HSE06-D3(BJ)//r²SCAN+rVV10 gives the ligand transfer Cl* + HCOOH → HCOO* + HCl, which hands HCOO to a top Hf atom (originally bonded to 4 O and 3 Cl) on Cl-terminated m-HfO2(-111) (9.2 Cl nm⁻²) (periodic surface cell, 1.31 nm² in area) (remark: not checked against measurements; a far lower form of the product probably exists; includes the strain of a crowded layer) an energy of the adsorbed product state with respect to the separated reactants of 0.51 eV. rev-vdW-DF2 predicts that TaF5 on C2H5-covered, Al-terminated Al3Ta(110) (C2H5 coverage 5.0 nm⁻²) (slab area 1.4 × 10⁻¹⁴ cm² per cell) (remark: a rough estimate, and no saddle; the path's top lies elsewhere) has a penetration barrier through the adlayer, relative to the gas-phase molecule of 0.74 eV. r²SCAN+rVV10 predicts that the etch step CH3Cl(g) → CH3 (on 1 Ti) + Cl (on 1 Ti) (CH3Cl breaking its C-Cl bond) on bare TiN(100) (1.16 nm² cell) (remark: its electronic state is in doubt) has an atomic charge of the reacting Ti atom at the transition state from Bader analysis of 1.90 e, an atomic charge of the reacting N atom at the transition state from Bader analysis of -1.75 e, an atomic charge of the reacting C atom at the transition state from Bader analysis of -0.02 e and an atomic charge of the reacting Cl atom at the transition state from Bader analysis of -0.50 e. r²SCAN predicts that V_O in a-Ga2O3 (180-atom supercell, sample 2) (remark: a learned potential made the glass; not checked against measurements; the RPA puts such levels lower in energy) has a +2/0 transition level depth below the conduction band edge, from the global-minimum site of each charge state of 0.02 eV. spin-polarized r²SCAN+rVV10 on geometries relaxed without spin gives a short-circuited TiN(111)/Al0.67Sc0.33N(0001)/TiN(111) capacitor with a wurtzite film and Ti-terminated electrodes (8 cation planes thick, ordered alloy with zigzag chains of the rarer cation, rock-salt TiN strained to fit the film, abrupt single-domain model, with Mo in place of the metal of the electrode's first plane at its top interface, at the bottom electrode) (remark: the same calculation in r2SCAN+rVV10 missed its lab check; the electrode is strained by up to 5.6%; an electrode reconstructed; includes any change in the interface's bonding) an n-type Schottky barrier for P away from the electrode relative to P toward it of -1.02 eV. r²SCAN predicts that a Si–N defect pair (Si_C–N_C) in diamond (C) (defect charge 0, Cs point symmetry) has a ⟨d(N–C)⟩ over 2 C neighbors of the defect N of 1.437 Å and a total spin magnetic moment of 1 μ_B. r²SCAN on r²SCAN+rVV10 geometries predicts that an N atom (bonded to 2 C and Si, and to Pd of the surface; one of 2 alike) of intact adsorbed SiMe2(NMe2)2 on Pd(111) (clean surface) (at a coverage of 0.95/nm²) has a Q_Bader of N (ground state) of -1.41 e, a q_Bader(N) with the core hole (hole charge included) of -1.29 e and an adsorbate's uptake of Bader electrons in response to core ionisation (overstates the charge transfer) of 0.48. r²SCAN-D4/SMD//B3LYP-D4 gives the aqueous wet-etch step in which two HF together break the W-O bond of the WO3 model WO2(OH)-OWO2OH (3 additional explicit water molecules, 1 M preassociated etchant, incoming ligand binds to the metal first) (remark: this method missed its lab check; includes the metal's uptake of water; the metal may hold too few waters; forms with a further bridge, which can be much lower, were left out) a ΔG(separated reactants → product complex) at 25 °C of -53.0 kJ mol⁻¹.